Formula & Symmetry & System & Functional & Remark & Result \\
\hline
TiSi2 & Cmcm & Au migration by the interstitial mechanism, axes a < c < b & RPBE on r²SCAN geometries & not checked against measurements & migration barrier (along [100]) 1.31 eV; migration barrier (within the (010) plane) 1.31 eV; upper bound on the migration barrier (in all three dimensions) 2.49 eV; solution energy at the highest saddle (against bulk Au) 5.06 eV \\
hydroxylated monoclinic HfO2(001), with 7.6 bridging OH per nm² & - & band of the antisymmetric Hf-O stretch of O bonded to three Hf (mixed with the antisymmetric Hf-O stretch of O bonded to two Hf; the highest in wavenumber of 3 such; one mode per cell) at the reacting site after the step O-H* + (O)2HfCl2* → (O)3HfCl* + HCl (earlier: HfCl4 binds at O-H and loses Cl as HCl, then the grafted group loses Cl as HCl to another O-H; one surface proton had also moved), 1.1 nm² cell & DFT (PBEsol) & such values missed their lab check in r2SCAN+rVV10; the product may have lower forms & harmonic wavenumber 715 cm-1 \\
aqueous conversion of [VO(H$_3$SiO$_4$)(OH)(H$_2$O)$_3$]⁺ and H$_4$SiO$_4$ into [VO(H$_3$SiO$_4$)$_2$(H$_2$O)$_3$]⁺ and H$_2$O & - & ligand, in any protonation state: silicate & ωB97M-V/C-PCM//B3LYP-D4 with no outer waters & not checked against measurements, and ωB97M-V/SMD's mean absolute error on binding constants is 9.3 log units & log10 of the equilibrium constant at 25 °C -0.4 \\
cyclo[C(CHCH3)CHCHCHCH] adsorbed on Ni/Si-terminated NiSi(010) (axes b < a < c) & - & - & optB88-vdW//rev-vdW-DF2 & the same calculation in rev-vdW-DF2 missed its lab check on binding energies & harmonic free energy of adsorption at 10 Pa (200 °C) -1.48 eV; harmonic free energy of adsorption at 10 Pa (300 °C) -1.16 eV; harmonic free energy of adsorption at 10 Pa (400 °C) -0.85 eV \\
cubic boron arsenide & F$\bar{4}$3m & H interstitial defect, total magnetic moment 1 μB for q = 0 and 0 μB for q = -1, metastable configuration at q = -1 & r2SCAN meta-GGA & from an extrapolated curve; such barriers missed their lab check, and real ones can be far lower & classical capture barrier from the configuration-coordinate curves (hole capture at charge -1) 1.71 eV \\
reaction Cu(P(CH3)3)(acac)* → Cu(P(CH3)3)* + acac* on Al/Cu-terminated η2-CuAl(001) (axes b < c < a) & - & acac: acetylacetonate & rev-vdW-DF2 & this method missed its lab check & activation barrier from the adsorbed reactant 0.29 eV; energy of the transition state relative to the gas-phase reactant -2.98 eV \\
fluorine substituting for oxygen in amorphous indium gallium oxide with In:Ga = 2:1 & - & - & HISS & a learned potential made the glass; not checked against measurements; the sites that gave a value needn't be typical; some of the neutral vacancies are shallow in r2SCAN, and may ionise in a larger cell & standard deviation over sites of the Fermi level, counted upwards from the conduction band minimum, at which the ion takes two electrons and parts into a neutral O vacancy and a distant ion (charge +1) 0.21 eV \\
boron nitride & F$\bar{4}$3m & Co replacing B, charge +1, spin 1/2, about Cs symmetry, nucleus: Co with 4 N at 1.74 to 1.75 Å, part of the defect and with the most spin & r²SCAN on HSE06 geometries & - & net spin on the atom (in its Voronoi cell) 0.718 electrons \\